Computed values

rutile stannic oxide, diffusion of interstitial Hf, path: the lowest for long-range travel along one line, charge +4 by PBEsol (remark: not checked against measurements) → activation energy for migration 1.10 eV, migration volume ΔV_m = ∂E_m/∂P 2.1 Å3, strain derivative of the migration barrier for biaxial strain in the (001) plane (tensile positive) -140 meV/%, strain derivative of the migration barrier for uniaxial stress along [100] (tensile strain positive) -27 meV/%
cubic ScAl in Pm-3m, vacancy-assisted Sn migration, on the Al sublattice, in a pair with one Al vacancy by optB86b-vdW on r2SCAN geometries (remark: not checked against measurements; the whole cell distorts, so it may depend on the cell's size; an upper bound; activation energies built on it missed their lab check) → 3D migration barrier 2.44 eV, highest saddle-point energy for solute jumps, relative to the most stable solute–vacancy pair 2.29 eV
A-lanthanum(III) oxide, diffusion of interstitial Au, path: the lowest for long-range travel within one plane, charge +1 by HSE06 (remark: not checked against measurements) → activation energy for migration 0.43 eV
trigonal niobium subnitride (Nb2N) in P-31m, vacancy-assisted Mg migration, on the Nb sublattice, in a pair with one Nb vacancy by r2SCAN (remark: not checked against measurements; activation energies built on it missed their lab check) → E_m in the (001) plane 3.26 eV, E_m (3D), upper bound 3.74 eV, highest saddle-point energy for solute jumps, relative to the most stable solute–vacancy pair 1.54 eV
OsAl in Pm-3m, La migration by the vacancy mechanism, starting from La on Os's site and a vacancy of Os, whose lowest pair has La moved to Al's site by RPBE on r2SCAN geometries (remark: not checked against measurements; an upper bound; activation energies built on it missed their lab check) → 3D migration barrier 2.82 eV, highest saddle-point energy for solute jumps, relative to the most stable solute–vacancy pair 0.86 eV
diffusion of the interstitial N along the coincidence interface of Si-terminated NiSi2(111) with Ti-terminated TiN(111), near-coincidence 7:12 cell, rotated through 10.9°, TiN layer under -2.8% and -2.8% in-plane strain by PBEsol (remark: the same calculation in r2SCAN missed its lab check; an idealized interface) → [-101] migration barrier 1.45 eV, [1-21] migration barrier 1.45 eV, excess migration barrier over bulk for the easiest direction 1.10 eV, migration barrier in the easiest direction minus the bulk's, plus the segregation energy -1.11 eV
Ta2N in P-31m, V migration by the vacancy mechanism, on Ta's site, paired with a vacancy of Ta by optB86b-vdW on r2SCAN geometries (remark: not checked against measurements; activation energies built on it missed their lab check) → E_m in the (001) plane 3.45 eV, E_m (3D), upper bound 3.77 eV, highest saddle-point energy for solute jumps, relative to the most stable solute–vacancy pair 2.96 eV
orthorhombic titanium disilicide (TiSi2) in Fddd, diffusion of interstitial Os, c > b > a by r2SCAN (remark: not checked against measurements) → migration barrier E_m (∥ [110]) 0.50 eV, 3D migration barrier 0.64 eV, dissolution energy of Os at the rate-limiting saddle point (reference: bulk osmium) 3.20 eV
V2N in P-31m, Sn migration by the vacancy mechanism, on V's site, paired with a vacancy of V by PBEsol on r2SCAN geometries (remark: not checked against measurements; activation energies built on it missed their lab check) → migration barrier E_m (∥ [001]) 3.70 eV, E_m (3D), upper bound 3.71 eV, highest saddle-point energy for solute jumps, relative to the most stable solute–vacancy pair 3.67 eV
TiAlN2 in I41/amd, Ga migration by the vacancy mechanism, an ordered alloy, on N's site, paired with a vacancy of N by r2SCAN (remark: not checked against measurements; activation energies built on it missed their lab check) → 3D migration barrier 3.95 eV, highest saddle-point energy for solute jumps, relative to the most stable solute–vacancy pair 1.00 eV
cubic rhodium aluminide (RhAl) in Pm-3m, vacancy-assisted Zn migration, on the Al sublattice, in a pair with one Al vacancy by optB86b-vdW on r2SCAN geometries (remark: not checked against measurements; activation energies built on it missed their lab check) → 3D migration barrier 1.95 eV, highest saddle-point energy for solute jumps, relative to the most stable solute–vacancy pair 1.80 eV
orthorhombic zirconium disilicide (ZrSi2) in Cmcm, vacancy-assisted Pt migration, on Zr's site, paired with a Zr vacancy, axes c < a < b by RPBE on r2SCAN geometries (remark: not checked against measurements; activation energies built on it missed their lab check) → migration barrier E_m (∥ [100]) 3.26 eV, upper limit of the migration energy within the (010) plane 3.64 eV, E_m (3D), upper bound 4.63 eV, highest saddle-point energy for solute jumps, relative to the most stable solute–vacancy pair 3.26 eV
diffusion of the pair of substitutional Al and a vacancy on Ta sites along the Σ13 (31-40) twin boundary in WC-type TaN by r2SCAN (remark: not checked against measurements) → [0001] migration barrier 2.90 eV, [5-720] migration barrier 4.81 eV
orthorhombic nickel monosilicide (NiSi) in Pnma, diffusion of interstitial Cr, b is the shortest and c the longest lattice vector by RPBE on r2SCAN geometries (remark: not checked against measurements) → E_m in the (100) plane 2.42 eV, E_m (3D), upper bound 2.68 eV, dissolution energy of Cr at the rate-limiting saddle point (reference: bulk chromium) 4.12 eV, true interstitial energy above the ground-state configuration on a host lattice site 1.45 eV, interstitial migration energy E_m along a path that never takes a substitutional site 0.97 eV
cubic boron nitride, diffusion of interstitial Cr, path: the lowest for long-range travel, charge +2 by PBEsol (remark: not checked against measurements) → activation energy for migration 2.07 eV, migration volume ΔV_m = ∂E_m/∂P 1.2 Å3, rate of change of the diffusion barrier with equibiaxial tensile strain in the (001) plane, lowest value over orientations -53 meV/%, strain derivative of the migration barrier for biaxial strain in the (001) plane (tensile positive), maximum over orientations -26 meV/%, smallest signed change in migration barrier per unit tensile strain over all orientations, uniaxial stress along [110] -217 meV/%, upper limit over orientations of the slope of hopping barrier versus tensile strain, uniaxial loading along [110] 191 meV/%
VN in P-6m2, Cd migration by the interstitial mechanism by RPBE on r2SCAN geometries (remark: not checked against measurements) → E_m in the (001) plane 1.59 eV, E_m (3D), upper bound 1.75 eV, dissolution energy of Cd at the rate-limiting saddle point (reference: bulk cadmium) 16.75 eV
orthorhombic dinickel silicide (Ni2Si) in Pnma, vacancy-assisted Na migration, at a Ni lattice site with a paired Ni vacancy, cell axes ordered b < a < c by PBEsol on r2SCAN geometries (remark: not checked against measurements; activation energies built on it missed their lab check) → migration barrier E_m (∥ [100]) 1.58 eV, upper limit of the migration energy within the (001) plane 1.73 eV, E_m (3D), upper bound 1.90 eV, highest saddle-point energy for solute jumps, relative to the most stable solute–vacancy pair 1.07 eV
diffusion of the interstitial H along the coincidence interface of Al-terminated θ-CuAl2(001) with N-terminated WC-type TaN(0001), near-coincidence 3:15 cell, rotated through 15°, TaN layer under 0.1% and -3.7% in-plane strain by RPBE (remark: the same calculation in r2SCAN missed its lab check; an idealized interface) → [010] migration barrier 0.79 eV, [-100] migration barrier 0.79 eV, excess migration barrier over bulk for the easiest direction 0.67 eV, migration barrier in the easiest direction minus the bulk's, plus the segregation energy 0.23 eV
diffusion of the pair of substitutional S and a vacancy on Al sites along the Σ5 (310)[001] symmetric tilt grain boundary in θ-CuAl2 by PBEsol (remark: not checked against measurements; a path might leave an antisite behind) → [1-30] migration barrier 2.44 eV, excess migration barrier over bulk for the easiest direction 0.67 eV, migration barrier in the easiest direction minus the bulk's, plus the segregation energy -0.87 eV
TiSi in Pnma, Zn migration by the interstitial mechanism, axes b < c < a by r2SCAN (remark: not checked against measurements) → migration barrier E_m (∥ [010]) 2.08 eV, 3D migration barrier 2.51 eV, dissolution energy of Zn at the rate-limiting saddle point (reference: bulk zinc) 5.85 eV
TiN in Fm-3m, Rh migration by the interstitial mechanism by r2SCAN (remark: not checked against measurements) → 3D migration barrier 0.49 eV, dissolution energy of Rh at the rate-limiting saddle point (reference: bulk rhodium) 9.92 eV
cubic hafnium monocarbide (HfC) in Fm-3m, diffusion of interstitial Ti by PBEsol on r2SCAN geometries (remark: not checked against measurements) → 3D migration barrier 1.68 eV, dissolution energy of Ti at the rate-limiting saddle point (reference: bulk titanium) 8.97 eV
cubic titanium monocarbide (TiC) in Fm-3m, vacancy-assisted Li migration, on the Ti sublattice, in a pair with one Ti vacancy by PBEsol on r2SCAN geometries (remark: not checked against measurements; a lower path may be missing; activation energies built on it missed their lab check) → 3D migration barrier 5.45 eV, highest saddle-point energy for solute jumps, relative to the most stable solute–vacancy pair 4.91 eV
diffusion of the interstitial B along the Σ11 (113)[1-10] symmetric tilt grain boundary in L12 Al3Sc by r2SCAN (remark: not checked against measurements) → [1-10] migration barrier 1.65 eV, [33-2] migration barrier 2.48 eV, excess migration barrier over bulk for the easiest direction -0.08 eV, migration barrier in the easiest direction minus the bulk's, plus the segregation energy -1.61 eV
diffusion of the pair of substitutional S and a vacancy on Ru sites along the coincidence interface of RuAl(110) with Ta-terminated WC-type TaN(0001), near-coincidence 6:10 cell, rotated through 24.7°, TaN layer under 1.6% and -0.5% in-plane strain by PBEsol (remark: the same calculation in r2SCAN missed its lab check; an idealized interface) → [001] migration barrier 3.71 eV, [1-10] migration barrier 3.71 eV
cubic yttrium(III) oxide, diffusion of interstitial Fe, path: the lowest for long-range travel, charge +3 by PBEsol (remark: not checked against measurements) → activation energy for migration 1.22 eV, migration volume ΔV_m = ∂E_m/∂P -2.3 Å3
hexagonal pentatitanium trisilicide (Ti5Si3) in P6_3/mcm, vacancy-assisted Ge migration, initial configuration Ge on Ti site plus V(Ti), ground-state pair has Ge shifted to the Si site by r2SCAN (remark: not checked against measurements; an upper bound; activation energies built on it missed their lab check) → migration barrier E_m (∥ [001]) 2.45 eV, E_m (3D), upper bound 2.70 eV
cubic nickel monoaluminide (NiAl) in Pm-3m, vacancy-assisted Bi migration, on the Al sublattice, in a pair with one Al vacancy by r2SCAN (remark: not checked against measurements; an upper bound; activation energies built on it missed their lab check) → 3D migration barrier 2.59 eV, highest saddle-point energy for solute jumps, relative to the most stable solute–vacancy pair 1.30 eV
cubic platinum dialuminide (PtAl2) in Fm-3m, vacancy-assisted Na migration, on the Al sublattice, in a pair with one Al vacancy by PBEsol on r2SCAN geometries (remark: not checked against measurements; activation energies built on it missed their lab check) → 3D migration barrier 0.92 eV, highest saddle-point energy for solute jumps, relative to the most stable solute–vacancy pair 0.92 eV
Ag in Fm-3m, Os migration by the vacancy mechanism, on Ag's site, paired with a vacancy of Ag by PBEsol on r2SCAN geometries (remark: not checked against measurements) → 3D migration barrier 1.68 eV, highest saddle-point energy for solute jumps, relative to the most stable solute–vacancy pair 1.68 eV, binding energy of the solute–vacancy pair (positive values mean binding) 0.03 eV
cubic ruthenium monoaluminide (RuAl) in Pm-3m, vacancy-assisted Bi migration, on the Ru sublattice, in a pair with one Ru vacancy by r2SCAN (remark: not checked against measurements; an upper bound; activation energies built on it missed their lab check) → 3D migration barrier 2.47 eV, highest saddle-point energy for solute jumps, relative to the most stable solute–vacancy pair 1.93 eV
hexagonal niobium disilicide (NbSi2) in P6_222, vacancy-assisted Co migration, on the Nb sublattice, in a pair with one Nb vacancy by r2SCAN (remark: not checked against measurements; an upper bound; activation energies built on it missed their lab check) → migration barrier E_m (∥ [001]) 4.67 eV, E_m (3D), upper bound 4.82 eV, highest saddle-point energy for solute jumps, relative to the most stable solute–vacancy pair 3.18 eV